We ran ωB97M-V//ωB97X-D3(BJ) on gaseous SiFCl3 (name: trichlorofluorosilane) and found that its ionisation energy (vertical) is 12.10 eV, its adiabatic ionization energy is 11.63 eV and its electron affinity E(optimized neutral) − E(optimized anion) is 0.57 eV.